First-principles data

[PBE] Ag₂Cu₂Al (R3m), +1.2% uniaxial strain along [0001]: strain energy per atom = 0.790 meV atom⁻¹, stress along the uniaxial loading direction (positive for tension) = 1.391 GPa
[rigid-ion Morse (force field)] Zr3GeO8 (P-4m2) (remark: doubtful; without LO-TO splitting): ω_max(Γ) = 935 cm^-1
[r2SCAN] NaSr₂Fe₃O₆ (Fmmm): maximum spin magnetic moment on a single atom = 3.530 μ_B
[PET-OMat-S+D3(BJ) (machine-learned potential)] Cd₂SSe (P3m1), -1% biaxial strain in the (0001) plane: V/N = 26.6 Å3/atom
[PBE] Pb2HfSnO6 (R3m): average electron effective mass = 0.36 m_e
[SevenNet-l3i5 (machine-learned potential)] Cs2BiPb3 (R-3m): lowest zone-centre optic mode frequency (negative when imaginary) = -64.36 cm^-1
[PBEsol] lithium metatitanate (Immm): formation energy per atom = -2.73 eV/atom [lab value: Li2TiO3 (C2/c): formation enthalpy = -1670.7 kJ/mol, or -2.8859 eV/atom (298.15 K)]
[EAM (force field)] W₃Mo₃PtAg (Pmmm): V/N = 17.1 Å3/atom
[BLYP] iron diboride (Pnma), +2% biaxial strain in the (010) plane, other dimensions held: theoretical smallest valence-to-conduction band gap at the same k-point = 0.531 eV
[PBE] LiBiO₂ (P4mm): average electron effective mass = 0.59 m_e
[HSE06@PBE] β-trisilicon tetranitride, -0.75% uniaxial strain along [0001]: theoretical bandgap = 5.96 eV [lab value: unstrained Si3N4 (amorphous): band gap = 5.0 eV (stoichiometric)]
[PBE] InGaPAs (P3m1): V/N = 25.1 Å3/atom
[r2SCAN] SiGe3O8 (C2), -1% uniaxial strain along [010]: direction-averaged hole mass mh (harmonic mean) = 2.677 m_e, strain energy per atom = 0.283 meV atom⁻¹, stress along the uniaxial loading direction (positive for tension) = -0.380 GPa
[LDA] demicheleite-(Cl) (bismuth thiochloride) (Pnma), -1.5% biaxial strain in the (001) plane: strain energy per atom = 1.902 meV atom⁻¹, avg. in-plane stress (+ = tension) = -0.861 GPa
[MACE-MPA-0 (machine-learned potential)] theta-aluminum(III) oxide: highest Gamma-point phonon wavenumber of the calculated cell = 795.6 cm^-1
[r2SCAN] TaNbN₂ (C2/m), +4.5% shear strain between [001] and [010]: mean nearest-neighbour distance = 2.128 angstrom, minimum distance from Nb to its nearest neighbors = 2.165 angstrom, longest Nb–neighbour distance in the first coordination sphere = 2.373 angstrom